DFT results

compound  space group  system  method  remark  result  experiment
cubic Fe2 Hf1  Fd$\bar{3}$m, #227  Zr$_{\mathrm{Hf}}$, x_Zr = 25%  PBEsol  -  density of states within about 0.4 eV of the Fermi level 0.845 states/eV per atom; spin polarisation near the Fermi level -10.13 %; net spin moment of the cell 12.4 μB; largest spin moment on one atom 1.816 μB  -
tetragonal Mg1 P1 Pd5  P4/mmm, #123  Cd$_{\mathrm{Mg}}$, 1 in every 4 substituted  TPSS  -  density of states within about 0.4 eV of the Fermi level 0.334 states/eV per atom  -
orthorhombic Al3 Eu1 Pt1  Fmm2, #42  -  PBEsol  -  density of states within about 0.4 eV of the Fermi level 1.118 states/eV per atom; spin polarisation near the Fermi level 58.90 %; largest spin moment on one atom 6.651 μB  -
monoclinic Si6 Ta1 V1 Zr1  P2, #3  -  PBEsol  -  density of states within about 0.4 eV of the Fermi level 0.299 states/eV per atom; energy of mixing from ZrTa2Si6 and ZrV2Si6 in the C222 structure 7.705 meV/atom  -
trigonal Mo1 Se1 Te3 Ti1  P3m1, #156  P$_{\mathrm{Se}}$, 1 in every 4 substituted  rev-vdW-DF2  -  density of states within about 0.4 eV of the Fermi level 0.501 states/eV per atom  -
rhombohedral Ca2 Ge1 Pd3  R$\bar{3}$m, #166  -  r2SCAN  -  density of states within about 0.4 eV of the Fermi level 0.338 states/eV per atom  -
SnGe  P63mc  -  PBEsol  -  density of states within about 0.4 eV of the Fermi level 0.084 states/eV per atom  -
trigonal Co5 Ir5 Ru2  P3m1, #156  Pt$_{\mathrm{Ir}}$ (site 1 of 5), x_Pt = 20%  r2SCAN  -  density of states within about 0.4 eV of the Fermi level 0.944 states/eV per atom; spin polarisation near the Fermi level -8.97 %; net spin moment of the cell 10.69 μB; largest spin moment on one atom 2.101 μB  -
cubic In5 Ta3  Im$\bar{3}$m, #229  -  r2SCAN  -  density of states within about 0.4 eV of the Fermi level 0.777 states/eV per atom  -
C15 MgCu$_2$  -  neutral O$_{\mathrm{i}}$, 24 atoms/cell  PBEsol  -  density of states within about 0.4 eV of the Fermi level 0.321 states/eV per atom  -
trigonal Co1 Ni1 Si6 Ti1  P3m1, #156  neutral Co$_{\mathrm{Si}}$ (next to 3 Co, 6 Si and 1 Ti), 36 atoms/cell  AM05  -  density of states within about 0.4 eV of the Fermi level 0.406 states/eV per atom  -
rock-salt ScC  Fm-3m  neutral H interstitial, 54-atom cell  LDA  -  density of states within about 0.4 eV of the Fermi level 0.703 states/eV per atom  -
TiNi2In  Fm-3m  Hf substituting for Ti, 12.5% Hf  PBEsol  -  density of states within about 0.4 eV of the Fermi level 0.771 states/eV per atom  -
beta-AgMgSb  P4/nmm, #129  neutral Mg$_{\mathrm{Ag}}$, 24 atoms/cell  PBE  -  density of states within about 0.4 eV of the Fermi level 0.283 states/eV per atom  -
Nb2V2CN3  P1  -  PBE  -  density of states within about 0.4 eV of the Fermi level 0.505 states/eV per atom  -
hexagonal Hg3 Li1  P6$_3$/mmc, #194  neutral Li$_{\mathrm{Hg}}$, 24 atoms/cell  PBE  -  density of states within about 0.4 eV of the Fermi level 0.309 states/eV per atom  -
monoclinic Co2 Fe5 Mn1 Ni1 Pt1  Pm, #6  -  r2SCAN  -  density of states within about 0.4 eV of the Fermi level 0.605 states/eV per atom; spin polarisation near the Fermi level -46.60 %; largest spin moment on one atom 3.028 μB  -
monoclinic ordered In$_{0.5}$Ga$_{0.5}$Sb  Cm, #8  neutral V$_{\mathrm{Sb}}$ (next to 4 In and 2 Sb), 32 atoms/cell  r2SCAN  -  density of states within about 0.4 eV of the Fermi level 0.390 states/eV per atom  -
rhombohedral C3 Hf2 W2  R$\bar{3}$m, #166  Cl$_{\mathrm{C}}$ (next to 3 Hf and 3 W), 1 in every 12 substituted  PBE  -  density of states within about 0.4 eV of the Fermi level 0.476 states/eV per atom  -
cubic Laves phase ZrMo$_2$  -  -  r2SCAN  -  density of states within about 0.4 eV of the Fermi level 0.570 states/eV per atom  -
L12 Pd3Fe  Pm-3m  -  PBEsol  -  density of states within about 0.4 eV of the Fermi level 0.985 states/eV per atom; spin polarisation near the Fermi level -43.43 %; largest spin moment on one atom 3.315 μB  ordered moment 2.86 μB (Cu3Au type, for Fe)
orthorhombic ordered TaW$_{0.5}$Mo$_{0.5}$S$_4$  Pmm2, #25  neutral O$_{\mathrm{i}}$, 24 atoms/cell  PBE+D3(BJ)  doubtful: the cell, or its vacuum, may be too small for this result  density of states within about 0.4 eV of the Fermi level 0.222 states/eV per atom  -
monoclinic Nb1 S5 Se3 W3  Cm, #8  -  PBE+D3(BJ)  doubtful  density of states within about 0.4 eV of the Fermi level 0.254 states/eV per atom  -
CrMoN2  P3m1  C substituting for N (site 1 of 4), 6.25% C  vdW-DF  doubtful  density of states within about 0.4 eV of the Fermi level 0.596 states/eV per atom  -